Simulation summary

* Mn4 Pd3 Pt1 (I4/mmm), [100] axis strained uniaxially by -3.6%: DFT-PBEsol density of states within about 0.4 eV of the Fermi level 0.610 states/eV per atom, highest zone-centre vibration of the computed cell 248.8 cm⁻¹, largest spin moment on one atom 3.595 μB, uniaxial stress, positive in tension -5.107 GPa
* Ca4 S1 Se4 Sr2 Te1 (C2): DFT (r2SCAN) formation energy -2.27 eV/atom
* Mo2 Ni1 Rh1 (P4/mmm): DFT-PBEsol volume 13.5 Å³/atom
* Al1 Mo1 Ti2 (P4/mmm): MS2 volume 16.0 Å³/atom
* Bi1 Ca1 Cd1 Na1 (F-43m): DFT-PBEsol volume 27.4 Å³/atom
* Cu2 Mg1 Te4 Zr1 (I-42m): DFT (r2SCAN) volume 30.1 Å³/atom
* ordered Ba0.5Ca0.5AuAg (P-3m1), at a pressure of 4 GPa: DFT (LDA) density of states within about 0.2 eV of the Fermi level 0.312 states/eV per atom
* Co3 Rh2 Ta3 (Amm2): DFT (r2SCAN) volume 13.8 Å³/atom